{"formula": "CdGdPtGe2", "sg": "#22", "xc": "DFT-HSE06", "calculated E_g [eV]": 0.0}